Within CCSD(T)//ωB97X-D3(BJ), the gas-phase reaction HF + cyclo[OSiH2OSiH2OSiH2] → HOSiH2OSiH2OSiH2F (second reactant: a molecular model of a siloxane ring of three Si; surface modeled: silica) (remark: not checked against measurements) is found to have a molar reaction enthalpy Δ<sub>r</sub>H at T = 298 K of -54.5 kJ/mol.
Within r2SCAN-D4//ωB97X-D3(BJ), the gas-phase dissociative ionization e⁻ + TaMe2 → TaMe + CH3⁺ + 2 e⁻ (remark: not checked against measurements) is found to have a thermochemical reaction threshold ΔE(0 K) of 13.38 eV.
the gas-phase reaction SbMe2I → SbMe2 + I was studied in ωB97M(2)//PBE0-D3(BJ), where its ΔH<sub>diss</sub>(298 K) of the bond equals 235.0 kJ/mol.
subsurface interstitial P under the Al-terminated Al3Ta(110) surface (1.4 P atoms/nm², most stable site 2.15 to 5 Å deep) was studied in rev-vdW-DF2 (remark: this method missed its lab check on pure metals; metastable, as a structure with a displaced host atom lies over 1 eV lower), where its E<sub>abs</sub> = E(host + P) − E(host) − [E(PH<sub>3</sub>, gas) − 3/2 E(H<sub>2</sub>, gas)] equals 3.38 eV and its energy relative to adsorbed P equals 4.28 eV.
CO-covered Hf/N-terminated HfN(100) (simulation cell of 1.03 nm² in the surface plane) was studied in rev-vdW-DF2 (remark: not checked against measurements; the surface itself rearranges; at best metastable in rev-vdW-DF2; a forced packing, past saturation; the program warned about an electronic state), where its average E<sub>ads</sub> at 15.6 adsorbates/nm², negative for exothermic adsorption equals -0.56 eV.
Within HSE06 on r2SCAN geometries, a Zn atom (with a share of the trapped electrons; neighbours O at 1.91, 2.05 and 2.37 Å; nearest metal Zn at 2.50 Å; 2.4 Å from the defect) at interstitial H (charge -1; as a hydroxyl; nearest metals Zn at 2.3 Å, Zn at 2.4 Å, Ga at 2.5 Å, Zn at 2.5 Å and Zn at 2.6 Å) in Ga-Zn-O in the amorphous phase (Ga:Zn at. ratio 1:5) (remark: such values missed their lab check; a learned potential made the glass; it may ionize in a larger cell; metals trap two of the electrons, and in HSE06 such forms are almost never as stable as charge +1; includes a lasting rearrangement of the glass; the sign means little, as η is near 1) is found to have a nuclear quadrupole coupling constant C_Q of ⁶⁷Zn of -33.6 MHz and a quadrupole asymmetry parameter η of 0.86.
Si–N bond cleavage by HF together with H<sub>3</sub>O⁺ in the silicon nitride cluster model Si(NHSiH<sub>3</sub>)(NH<sub>2</sub>)<sub>2</sub>-NH<sub>2</sub> in aqueous solution (1 M pre-complexed etchant, +3 explicit H2O, associative route) was studied in B3LYP-D4/C-PCM (remark: this method missed its lab check; ωB97M-V's Si-N barriers are far below those from measured etch rates), where its ΔG(lower → upper point) at T = 25 °C using the barrier-determining pair from ωB97M-V equals 30.2 kJ/mol.
Within DFT (r2SCAN), an O atom (bonded to 3 In; to 3 In and 1 Ga without the defect; 2.56 Å from the defect) at an O vacancy holding one H (charge +1; as H on metal; the missing O was bonded to 4 In; nearest metals In at 2.0 Å, In at 2.4 Å, In at 2.5 Å, In at 2.6 Å and In at 3.2 Å) in In-Ga-O in the amorphous phase (In:Ga at. ratio 3:1) (remark: not checked against measurements; a learned potential made the glass; without the cell's charged background, about 0.2 eV higher per unit of positive charge; with the core hole its sign may differ) is found to have a ΔE<sub>B</sub>(O 1s, initial state) with respect to the pristine-film O average of -0.14 eV and an initial-state O 1s core-level binding energy shift relative to the same atom in the defect-free structure of -0.18 eV.
Within HSE06 on r2SCAN+rVV10 geometries, baddeleyite-type TiO2 with 4 Hf for Ti in 8 formula units (single quasirandom configuration, fully relaxed at zero pressure) (remark: not checked against measurements; functionals give different forms of the baddeleyite-type cell; these methods wrongly put other TiO2 phases below rutile; the baddeleyite-type cell's phonons weren't tested) is found to have a relative energy (rutile = 0) of -31.0 meV per formula unit.
Within LAK on r2SCAN geometries, an O atom (bonded to 2 In and 1 Zn at 1.99 to 2.09 Å) in amorphous phase of In-Ga-Zn-O with 5:1:3 cation stoichiometry (melt-quench model no. 1, without defects) (remark: such values missed their lab check; a learned potential made the glass) is found to have a nuclear quadrupole coupling constant C_Q of ¹⁷O of 3.92 MHz.
the first intermediate in the aqueous cleavage of the Si-O bond of SiH-O at a corner of the cage Si4O6, whose other corners bear H (a cluster model of hydrogen silsesquioxane) by water (3 further explicit waters, in pure water, associative path; at this point: adduct) was studied in B3LYP-D4/C-PCM, where its internuclear distance of the scissile Si–O bond to the leaving group equals 1.706 Å.
The removal of one surface atom as RuCl3(g) on Cl/Ru(0001) with 15.9 Cl atoms nm⁻² adsorbed on the originally clean surface (lateral cell area of 0.76 nm²) was studied in r2SCAN+rVV10 (remark: not checked against measurements; a rebuilt layer, which a real surface needn't reach; an upper bound), where its ΔE<sub>removal</sub> at the most favorable site found, with any ligands drawn from the surface equals 1.31 eV.
an 8-layer stack of H-MoTe2 in AbA BcB CaC AbA BcB CaC AbA BcB stacking (sites lettered from the bottom, anions in capitals) was studied in rev-vdW-DF2 with spin-orbit coupling (remark: not checked against measurements), where its mean on-site electrostatic potential of layer 2 with respect to that of layer 1 (layers labeled from the bottom) equals -49.5 mV, its mean on-site electrostatic potential of layer 3 with respect to that of layer 2 (layers labeled from the bottom) equals -59.2 mV, its mean on-site electrostatic potential of layer 4 with respect to that of layer 3 (layers labeled from the bottom) equals -58.9 mV, its mean on-site electrostatic potential of layer 5 with respect to that of layer 4 (layers labeled from the bottom) equals -58.8 mV, its mean on-site electrostatic potential of layer 6 with respect to that of layer 5 (layers labeled from the bottom) equals -58.8 mV and its mean on-site electrostatic potential of layer 7 with respect to that of layer 6 (layers labeled from the bottom) equals -58.9 mV.
Within RPBE//rev-vdW-DF2, the reaction CH3C(CH3)N* → CH3CN* + CH3* on N/Ti-terminated TiN(100) is found to have a forward barrier E<sub>a</sub>,fwd, referenced to the adsorbed reactant of 1.68 eV.
An In atom (bonded to 5 O; 3.50 Å from the defect) at an O vacancy holding one H (charge +1; as H on metal; the missing O was bonded to 2 In and 2 Zn; nearest metals Zn at 2.0 Å, In at 2.2 Å, In at 2.2 Å, Zn at 2.5 Å and Zn at 3.5 Å) in amorphous phase of In-Ga-Zn-O with 2:1:1 cation stoichiometry was studied in DFT (r2SCAN) (remark: not checked against measurements; a learned potential made the glass; without the cell's charged background, about 0.2 eV higher per unit of positive charge; with the core hole its sign may differ), where its ΔE<sub>B</sub>(In 1s, initial state) with respect to the pristine-film In average equals 0.42 eV and its initial-state In 1s core-level binding energy shift relative to the same atom in the defect-free structure equals 0.08 eV.
Within ωB97M-V//ωB97X-D3(BJ), the gas-phase ion-pair formation e⁻ + SiF3(NEtMe) → SiF2(NEtMe)⁺ + F⁻ + e⁻ (remark: not checked against measurements) is found to have a thermochemical reaction threshold ΔE(0 K) of 10.59 eV.
The Ru<sub>Li</sub> defect in ferroelectric lithium tantalate was studied in hybrid DFT (HSE06) (remark: less sure for a partly filled d or f shell; the host's gap is unsure), where its (4+/3+) transition level above the valence band equals 1.80 eV, its (4+/3+) transition level below the conduction band equals 3.69 eV, its (3+/2+) triple donor level above the valence band equals 2.48 eV, its (3+/2+) triple donor level below the conduction band equals 3.01 eV, its (2+/+) double donor level above the valence band equals 3.05 eV and its (2+/+) double donor level below the conduction band equals 2.44 eV.
*CH<sub>3</sub>CH(CH<sub>3</sub>)NCHCH<sub>3</sub> → *CH<sub>3</sub>CH(CH<sub>3</sub>)NCCH<sub>3</sub> + *H on the Al/Ni-terminated NiAl(110) facet was studied in r2SCAN+rVV10//rev-vdW-DF2 (remark: not checked against measurements), where its surface reaction energy ΔE, each adsorbate in its own cell equals -0.35 eV.
Within harmonic transition-state theory on optB88-vdW//rev-vdW-DF2, the reaction Rh(acac)(cod)* → Rh(cod)* + acac* on Rh(211) (acac: acetylacetonate, cod: 1,5-cyclooctadiene) (remark: the same calculation in rev-vdW-DF2 missed its lab check on barriers; DFT didn't follow the whole path) is found to have a log10 of the forward rate coefficient in s⁻¹ at 200 °C of 10.3, a log10 of the forward rate coefficient in s⁻¹ at 300 °C of 10.8, a log10 of the forward rate coefficient in s⁻¹ at 400 °C of 11.2, a 300 °C reverse rate constant per site at unit coverages, log10(k/s⁻¹) of -1.8 and a log10 of the reactive sticking coefficient at 300 °C of 0.0.
Within transition-state theory on rev-vdW-DF2//r2SCAN+rVV10, HfCl4 adsorbed on a full inhibitor layer of hexafluoroacetylacetone (enol) (bound by Hhfac → C5HO2F6* + ½ H2; 2.7 per nm²) on clean Cu(111) surface (1.48 nm² slab cell, gas phase at 10 Pa) (remark: not checked against measurements; with estimated vibrations) is found to have a log10 θ<sub>eq</sub> of the intact molecule at 250 °C, neglecting reactions of -10.5.
anatase TiO<sub>2</sub>:C (1 C_Ti per 8 f.u.) (fully relaxed, space group P1) was studied in DFT-PBEsol (remark: not checked against measurements), where its frequency of the lowest optical mode at Γ in the 24-atom cell without LO-TO splitting equals 56 cm⁻¹ and its ω<sub>max</sub>(Γ) (optical modes, 24-atom cell, no LO-TO splitting) equals 1517 cm⁻¹.
Within r2SCAN-D4//ωB97X-D3(BJ), the gas-phase electron–PbCl<sub>2</sub> collision process yielding the PbCl⁺ fragment ion, a neutral Cl atom and 2 free electrons (remark: not checked against measurements) is found to have a thermochemical reaction threshold ΔE(0 K) of 10.93 eV.
the CHCHCHCCCHO + O → CCHCHCCCHO + OH reaction with all species adsorbed on Ir(211) was studied in harmonic transition-state theory on optB88-vdW//rev-vdW-DF2 (remark: the same calculation in rev-vdW-DF2 missed its lab check on barriers), where its base-10 logarithm of the per-site forward rate constant in s⁻¹ at 200 °C and unit coverages equals -5.8, its base-10 logarithm of the per-site forward rate constant in s⁻¹ at 300 °C and unit coverages equals -2.5, its base-10 logarithm of the per-site forward rate constant in s⁻¹ at 400 °C and unit coverages equals -0.2 and its 300 °C reverse rate constant per site at unit coverages, log10(k/s⁻¹) equals -2.1.
one He atom + pristine monolayer graphene (free-standing) was studied in RPBE-D3(0) on r2SCAN+rVV10 geometries (remark: r2SCAN+rVV10 missed its lab check on the few such cases measured; partly strain, at r2SCAN+rVV10's lattice constant), where its E<sub>TS</sub> − E<sub>sheet</sub> − E<sub>gas</sub> for permeation equals 10.64 eV and its penetration barrier relative to the physisorption minimum equals 10.67 eV.
wurtzite AlN with Zn on 8.33% of the cation sites and Si on 8.33% of the cation sites ((0001) film at +3% biaxial strain, one quasi-random Al40Zn4Si4N48 cell, lowest unconstrained path found for polarization reversal in 48 formula units) was studied in HSE06 on r2SCAN+rVV10 geometries (remark: not checked against measurements), where its polarization reversal barrier equals 75.3 meV per formula unit.
O trapped at a vacancy of Al in TiAl (titanium aluminide) (P4/mmm) (O coordination: 1 Al + 4 Ti, one Ti shifted from Ti site to Al site, includes vacancy creation, O source: H<sub>2</sub>O (H<sub>2</sub> evolved), reference for removed Al: pure element) was studied in DFT (r2SCAN) (remark: not checked against measurements; run without spin, though r2SCAN would give the crystal moments), where its dissolution energy neglecting zero-point vibrations equals 0.43 eV and its heat of solution with zero-point correction equals 0.20 eV.
Within PBEsol on r2SCAN geometries, vacancy-mediated migration of Al in Mo (molybdenum) (Im-3m) (substituting for Mo, as a complex with a vacant Mo site) (remark: the same calculation in r2SCAN missed its lab check on differences between solutes) is found to have a Q with thermal equilibrium vacancies of 4.31 eV and an extrinsic diffusion activation energy (fixed vacancy concentration) of 1.33 eV.
The Al<sub>Si</sub> defect in zinc-blende GeSi (F-43m) (under the most favourable growth conditions for the dopant, Δμ_Al = 0 eV and Δμ_Si = 0 eV relative to the elemental phases) was studied in r2SCAN with HSE06 band edges + a hydrogenic model with r2SCAN's band mass (remark: not checked against measurements), where its E<sub>form</sub> at the VBM (q = 0) equals 0.67 eV.
Within rev-vdW-DF2, substitutional Fe–Se vacancy complex, with Fe at the W site, in freestanding monolayer 2H-WSe<sub>2</sub> (remark: its spin or shape changed in this method; not checked against measurements) is found to have a formation energy when neutral (from bcc Fe, bcc W and solid Se) of 3.78 eV.
NiSi (nickel monosilicide) (Pnma) (MnP-type, b < a < c, uniaxial compression along [010], all other stress components relaxed) was studied in DFT (r2SCAN), where its transverse strain along [100] at 0.8% compressive strain equals 0.3 %, its transverse strain along [100] at 2% compressive strain equals 0.9 %, its transverse strain along [100] at 3% compressive strain equals 1.4 %, its transverse strain along [100] at 4% compressive strain equals 1.9 %, its transverse strain along [100] at 4.5% compressive strain equals 2.2 % and its transverse strain along [100] at 5% compressive strain equals 2.6 %.
gaseous Ru(acac)2⁻ (doublet, anion of: bis(acetylacetonato)ruthenium) was studied in ωB97X-D3(BJ), where its vibrational zero-point energy equals 6.151 eV.
Within ωB97M(2)//PBE0-D3(BJ), the gas-phase reaction SnMe3I → SnMe2I + Me is found to have a ΔH<sub>diss</sub>(298 K) of the bond of 291.6 kJ/mol.